A $\mathrm{S_{N}}$ center in ordered Ga$_{0.125}$Al$_{0.875}$N (space group Cm, monoclinic) (at the 4b lattice site of an ordered alloy, with 4 aluminum neighbours averaging 1.89 Å from the site, atoms exchanged with the pure elemental phases) was studied in r²SCAN with HSE06 band edges (remark: a lower state may be missing; not converged with the cell's size; not checked against measurements), where its E$_{form}$ (E$_F$ at midgap) equals 2.13 eV and its energetically most favorable charge state, Fermi level halfway between VBM and CBM equals 1 e.